Computed values

(10-10) trigonal Cd5S2Se4Zn surface (#157), 18.9 Å thick film / HSE06 / calculated smallest direct gap 2.191 eV
(010) monoclinic Be2MgTe3 surface (#9), 12.6 Å thick film / r2SCAN+D3(BJ) / calculated smallest direct gap 2.625 eV